r²SCAN+rVV10 gives C5H5BF4KNO in Pbcm a K 3p orbital occupancy per atom of 6.0, an occupied K 3p band center relative to the valence band maximum of -11.02 eV, a B 2p orbital occupancy per atom of 1.0, an occupied B 2p band center relative to the valence band maximum of -5.52 eV, a C 2p orbital occupancy per atom of 2.7 and an occupied C 2p band center relative to the valence band maximum of -4.44 eV. DFT-r2SCAN gives ScNi9Al2 in P4/mmm a Sc 3d orbital occupancy per atom of 2.1, a normalized first moment of the occupied Sc 3d projected density of states about E_F of -2.58 eV, a Ni 3d orbital occupancy per atom of 8.9, a normalized first moment of the occupied Ni 3d projected density of states about E_F of -2.02 eV, an Al 3p orbital occupancy per atom of 2.4 and a normalized first moment of the occupied Al 3p projected density of states about E_F of -4.33 eV. r²SCAN+U predicts that LiMnGeO4 in Imma has a Mn 3d orbital occupancy per atom of 4.9, an occupied Mn 3d band center relative to the valence band maximum of -4.06 eV, a Ge 4s orbital occupancy per atom of 0.6, an occupied Ge 4s band center relative to the valence band maximum of -8.55 eV, a Ge 4p orbital occupancy per atom of 0.9 and an occupied Ge 4p band center relative to the valence band maximum of -5.72 eV. DFT-r2SCAN gives LaAu2Ge3 in I4/mmm a Ge 4s orbital occupancy per atom of 1.5, a normalized first moment of the occupied Ge 4s projected density of states about E_F of -8.86 eV, a Ge 4p orbital occupancy per atom of 2.8 and a normalized first moment of the occupied Ge 4p projected density of states about E_F of -3.59 eV. r²SCAN+rVV10 predicts that RuSe2 in C2/m has a Ru 4d orbital occupancy per atom of 6.9, an occupied Ru 4d band center relative to the valence band maximum of -3.06 eV, a Se 4p orbital occupancy per atom of 4.2 and an occupied Se 4p band center relative to the valence band maximum of -3.77 eV. DFT-r2SCAN gives Ba3YbRu2O9 in P63/mmc a Ru 4d orbital occupancy per atom of 5.7, a normalized first moment of the occupied Ru 4d projected density of states about E_F of -4.57 eV, an O 2p orbital occupancy per atom of 5.0 and a normalized first moment of the occupied O 2p projected density of states about E_F of -3.62 eV. r²SCAN+rVV10 predicts that Rb4BiF in Cmcm has a Rb 4p orbital occupancy per atom of 6.0, an occupied Rb 4p band center relative to the valence band maximum of -12.50 eV, a Bi 6s orbital occupancy per atom of 1.8, an occupied Bi 6s band center relative to the valence band maximum of -9.07 eV, a Bi 6p orbital occupancy per atom of 4.6 and an occupied Bi 6p band center relative to the valence band maximum of -0.51 eV. r²SCAN+rVV10 gives Ba3ScAs3 in P21/c a Ba 5p orbital occupancy per atom of 6.0, an occupied Ba 5p band center relative to the valence band maximum of -12.93 eV, a Sc 3d orbital occupancy per atom of 1.8, an As 4s orbital occupancy per atom of 1.7, an occupied As 4s band center relative to the valence band maximum of -8.90 eV and an As 4p orbital occupancy per atom of 4.7. r²SCAN+U predicts that TlCu2ZrF8 in C2/m has a Tl 6s orbital occupancy per atom of 1.9, a normalized first moment of the occupied Tl 6s projected density of states about E_F of -4.55 eV, a Tl 6p orbital occupancy per atom of 0.4, a normalized first moment of the occupied Tl 6p projected density of states about E_F of -5.67 eV, a Cu 3d orbital occupancy per atom of 9.5 and a normalized first moment of the occupied Cu 3d projected density of states about E_F of -2.96 eV. DFT-r2SCAN gives Hf2TiNi2Pd2As4 in Pm a Hf 5d orbital occupancy per atom of 3.1, a normalized first moment of the occupied Hf 5d projected density of states about E_F of -3.31 eV, a Ti 3d orbital occupancy per atom of 2.9, a normalized first moment of the occupied Ti 3d projected density of states about E_F of -2.31 eV, a Ni 3d orbital occupancy per atom of 8.9 and a normalized first moment of the occupied Ni 3d projected density of states about E_F of -2.22 eV. DFT-r2SCAN predicts that Y3BiO3 in C2/m has an O 2p orbital occupancy per atom of 4.9 and an occupied O 2p band center relative to the valence band maximum of -5.80 eV. DFT-r2SCAN gives Y2Pd4Ga5 in Fmmm an Y 4d orbital occupancy per atom of 1.9, a normalized first moment of the occupied Y 4d projected density of states about E_F of -2.39 eV, a Pd 4d orbital occupancy per atom of 9.2, a normalized first moment of the occupied Pd 4d projected density of states about E_F of -3.58 eV, a Ga 4s orbital occupancy per atom of 1.0 and a normalized first moment of the occupied Ga 4s projected density of states about E_F of -7.08 eV.